Within binary-encounter-Bethe (BEB) theory on Hartree-Fock orbitals with an ωB97M-V threshold, gaseous MnF2 (name: manganese difluoride) (remark: not checked against measurements; Hartree-Fock's electronic state may differ from DFT's) is found to have a total ionization cross section at an incident electron energy of 12 eV of 0.00742 Å², a total ionization cross section at an incident electron energy of 15 eV of 0.0755 Å², a total ionization cross section at an incident electron energy of 20 eV of 0.783 Å², a total ionization cross section at an incident electron energy of 30 eV of 2.28 Å², a total ionization cross section at an incident electron energy of 50 eV of 3.86 Å² and a total ionization cross section at an incident electron energy of 70 eV of 4.56 Å².
gaseous SiH3(nPr) (name: propylsilane) was studied in binary-encounter-Bethe (BEB) theory on Hartree-Fock orbitals with an ωB97M-V threshold (remark: not checked against measurements), where its total ionization cross section at an incident electron energy of 12 eV equals 0.157 Å², its total ionization cross section at an incident electron energy of 15 eV equals 1.28 Å², its total ionization cross section at an incident electron energy of 20 eV equals 4.20 Å², its total ionization cross section at an incident electron energy of 30 eV equals 8.48 Å², its total ionization cross section at an incident electron energy of 50 eV equals 11.8 Å² and its total ionization cross section at an incident electron energy of 70 eV equals 12.4 Å².
gaseous IrO2H (name: hydridodioxoiridium) was studied in binary-encounter-Bethe (BEB) theory on Hartree-Fock orbitals with an ωB97M-V threshold (remark: not checked against measurements; Hartree-Fock's electronic state may differ from DFT's), where its total ionization cross section at an incident electron energy of 12 eV equals 0.0646 Å², its total ionization cross section at an incident electron energy of 15 eV equals 0.447 Å², its total ionization cross section at an incident electron energy of 20 eV equals 1.74 Å², its total ionization cross section at an incident electron energy of 30 eV equals 4.11 Å², its total ionization cross section at an incident electron energy of 50 eV equals 6.32 Å² and its total ionization cross section at an incident electron energy of 70 eV equals 7.05 Å².
gaseous AsH2(NCO) (name: (isocyanato)arsine) was studied in binary-encounter-Bethe (BEB) theory on Hartree-Fock orbitals with an ωB97M-V threshold (remark: not checked against measurements), where its total ionization cross section at an incident electron energy of 12 eV equals 0.307 Å², its total ionization cross section at an incident electron energy of 15 eV equals 1.06 Å², its total ionization cross section at an incident electron energy of 20 eV equals 2.68 Å², its total ionization cross section at an incident electron energy of 30 eV equals 5.35 Å², its total ionization cross section at an incident electron energy of 50 eV equals 7.63 Å² and its total ionization cross section at an incident electron energy of 70 eV equals 8.21 Å².
gaseous Ta(vinyl)F4 (name: tetrafluoro(vinyl)tantalum) was studied in binary-encounter-Bethe (BEB) theory on Hartree-Fock orbitals with an ωB97M-V threshold (remark: not checked against measurements; Hartree-Fock's electronic state may differ from DFT's), where its total ionization cross section at an incident electron energy of 12 eV equals 0.101 Å², its total ionization cross section at an incident electron energy of 15 eV equals 0.587 Å², its total ionization cross section at an incident electron energy of 20 eV equals 1.88 Å², its total ionization cross section at an incident electron energy of 30 eV equals 5.40 Å², its total ionization cross section at an incident electron energy of 50 eV equals 9.05 Å² and its total ionization cross section at an incident electron energy of 70 eV equals 10.5 Å².
gaseous HSO2 (name: hydridodioxosulfur) was studied in binary-encounter-Bethe (BEB) theory on Hartree-Fock orbitals with an ωB97M-V threshold (remark: not checked against measurements), where its total ionization cross section at an incident electron energy of 12 eV equals 0.0598 Å², its total ionization cross section at an incident electron energy of 15 eV equals 0.291 Å², its total ionization cross section at an incident electron energy of 20 eV equals 1.14 Å², its total ionization cross section at an incident electron energy of 30 eV equals 2.89 Å², its total ionization cross section at an incident electron energy of 50 eV equals 4.67 Å² and its total ionization cross section at an incident electron energy of 70 eV equals 5.30 Å².
gaseous SeO (name: selenium monoxide) was studied in binary-encounter-Bethe (BEB) theory on Hartree-Fock orbitals with an ωB97M-V threshold (remark: not checked against measurements), where its total ionization cross section at an incident electron energy of 12 eV equals 0.270 Å², its total ionization cross section at an incident electron energy of 15 eV equals 0.898 Å², its total ionization cross section at an incident electron energy of 20 eV equals 1.97 Å², its total ionization cross section at an incident electron energy of 30 eV equals 3.49 Å², its total ionization cross section at an incident electron energy of 50 eV equals 4.74 Å² and its total ionization cross section at an incident electron energy of 70 eV equals 5.02 Å².
gaseous GaCl2I (name: dichloroiodogallium) was studied in binary-encounter-Bethe (BEB) theory on Hartree-Fock orbitals with an ωB97M-V threshold (remark: not checked against measurements), where its total ionization cross section at an incident electron energy of 12 eV equals 0.484 Å², its total ionization cross section at an incident electron energy of 15 eV equals 2.31 Å², its total ionization cross section at an incident electron energy of 20 eV equals 5.77 Å², its total ionization cross section at an incident electron energy of 30 eV equals 9.91 Å², its total ionization cross section at an incident electron energy of 50 eV equals 12.9 Å² and its total ionization cross section at an incident electron energy of 70 eV equals 13.3 Å².